Simulation summary

With LAK, we obtain for tetragonal zircon bismuth orthovanadate an isotropic shear modulus of 36.3 GPa, an isotropic Young's modulus of 99.0 GPa, an isotropic Poisson's ratio of 0.363, an elastic constant C11 of 201 GPa, an elastic constant C12 of 43.0 GPa and an elastic constant C13 of 88.7 GPa.